DFT-PBEsol run on LaAlGe (space group P63/mmc), neutral Al-on-Ge antisite defect (Al_{Ge}), 48-atom host supercell, chemical potentials taken from the elemental phases finished: formation energy = 0.67 eV
DFT-r2SCAN run on Sr3Bi2O (110) surface (space group Cmcm), t_film = 11.3 Å finished: ⟨dNN⟩ = 2.636 Å, slab thickness between the outermost nuclei = 10.29 Å, shortest interatomic distance = 2.193 Å